monoclinic LiCo2O4 [P2/m] (at 600 kelvin) was studied in r2SCAN+U, where its median speed (heat carriers along the best direction) equals 4.1 km/s and its median lifetime (heat carriers along the best direction) equals 1.3 ps.
Within r2SCAN+U, monoclinic CuCr3O8 [C2/m] (at 600 kelvin) is found to have a median speed (heat carriers along the worst direction) of 1.5 km/s and a median lifetime (heat carriers along the worst direction) of 1.0 ps.
Ba2CaAl2As4 [C2/m] (at 300 K) was studied in r2SCAN+rVV10, where its median speed (heat carriers along the worst direction) equals 1.5 km/s and its median lifetime (heat carriers along the worst direction) equals 15 ps.
orthorhombic Al5As3Se3 [Pmm2] (at 300 kelvin) was studied in r²SCAN, where its median speed (heat carriers along the worst direction) equals 1.6 km/s and its median lifetime (heat carriers along the worst direction) equals 60 ps.